When a 5-layer stack of H-MoTe2 in AbA BcB AbA CaC AbA stacking (stacking notation starts at the bottom, capitals mark anions) is calculated with optB86b-vdW (remark: not checked against measurements; sensitive to the choice of valence shells), the spacing between the facing atomic planes of layers 1 and 2 (from the bottom) is 3.447 Å, the spacing between the facing atomic planes of layers 2 and 3 (from the bottom) is 3.449 Å, the spacing between the facing atomic planes of layers 3 and 4 (from the bottom) is 3.450 Å and the spacing between the facing atomic planes of layers 4 and 5 (from the bottom) is 3.449 Å.